{"compound": "cubic VRu2Ga", "space_group": "Fm-3m", "method": "SevenNet-l3i5 (machine-learned potential)", "lowest Γ-point phonon frequency excluding acoustic modes (imaginary reported as negative) [1/cm]": 57.19}
{"compound": "Cu3BiSe4", "space_group": "I-42m", "method": "r²SCAN", "theoretical band gap [eV]": 0.00}
{"compound": "KGaO2", "space_group": "Pna21", "method": "r2SCAN+rVV10", "remark": "doubtful", "reciprocal of the direction-averaged inverse hole effective mass [m₀]": 3.370}
{"compound": "hexagonal SrAuSb", "space_group": "P-6m2", "system": "+1.6% axial strain in the [11-20] direction", "method": "BEEF-vdW", "DOS near EF (about ±0.2 eV) [states/eV per atom]": 0.072, "E_strain [meV per atom]": 1.875, "uniaxial normal stress (compression negative) [GPa]": 1.265}